{"compound": "ordered Ba0.5Sr0.5FI", "space_group": "R-3m", "system": "Cs substitutional on Ba, 1-in-4 replacement", "method": "WC", "remark": "doubtful: the moment doesn't fit the electron count, so bands are partly filled on this k-mesh", "net spin magnetisation per cell [μ_B]": 0.555, "largest atomic spin magnetic moment [μ_B]": 0.045}
{"compound": "TiNb2MoSi8", "space_group": "C222", "system": "Bi substitutional on Si (next to 1 Mo, 2 Nb, 9 Si and 2 Ti), 12.5% Bi doping", "method": "SCAN", "density of states N(E) averaged over approximately E_F ± 0.4 eV [states/eV per atom]": 0.350}
{"compound": "Ti4O5", "space_group": "I4/m", "system": "F substitutional on O (5-fold site), 1-in-20 replacement", "method": "DFT-PBE", "density of states N(E) averaged over approximately E_F ± 0.4 eV [states/eV per atom]": 0.443}
{"compound": "TiSe2", "system": "Hf substituting for Ti in a sheet, 1 in 12", "method": "DFT-PBE", "a-axis lattice constant [Å]": 3.560, "thickness t measured between outermost atomic centres [Å]": 3.157, "average distance from the impurity site to the 6 nearest atoms [Å]": 2.655, "relative variation of the area per atom [%]": 1.150}
{"compound": "Ag3BO3", "space_group": "R-3c", "system": "Zn substituting for Ag, 1 in 12", "method": "DFT-PBE", "c lattice constant [Å]": 13.91, "average distance from the impurity site to the 2 nearest atoms [Å]": 1.915, "change in cell volume per atom [%]": -1.847}
{"compound": "ordered GaAl0.5In0.5O3", "space_group": "R3", "method": "PBE+D3", "remark": "doubtful", "m_h* (harmonic average over directions) [mₑ]": 1.524}
{"compound": "diamond (carbon)", "system": "(110) slab, 6.3 Å thick hydrogen-passivated film", "expt.": "bulk C (diamond, Fd-3m): smallest direct gap = 7.3 eV", "method": "DFT-PBE", "calculated minimum vertical band gap [eV]": 2.280}
{"compound": "Co3NiB2", "space_group": "Cmmm", "system": "Fe substitutional on Co (site 3 of 3), 1-in-18 replacement", "method": "DFT-PBEsol", "a-axis lattice constant [Å]": 4.173, "unit-cell edge length b [Å]": 6.974, "c lattice constant [Å]": 6.940, "average distance from the impurity site to the 15 nearest atoms [Å]": 2.436, "change in cell volume per atom [%]": 0.172}
{"compound": "ordered Sc0.4In0.4Ga0.2N", "space_group": "R3m", "system": "neutral N self-interstitial, periodic cell with 30 atoms", "method": "DFT-r2SCAN", "net spin magnetisation per cell [μ_B]": 1, "largest atomic spin magnetic moment [μ_B]": 0.236}
{"compound": "WAs2 (tungsten diarsenide)", "space_group": "C2/m", "system": "(100) slab, 7.9 Å thick film", "method": "MACE-MPA-0 (machine-learned potential)", "surface energy per unit area [J m⁻²]": 1.26}
{"compound": "cubic cesium hexabromostannate", "system": "neutral Br-site vacancy, periodic cell with 36 atoms", "method": "DFT-PBE", "remark": "doubtful: the moment doesn't fit the electron count, so bands are partly filled on this k-mesh", "calculated widest DOS gap near the Fermi level E_F [eV]": 1.619, "calculated energy gap between occupied and unoccupied states [eV]": 0.000}
{"compound": "Mg2Zn4S3Te3(010) surface", "space_group": "Cm", "system": "12.4 Å thick film", "method": "DFT-r2SCAN", "VBM depth below vacuum [eV]": 5.72}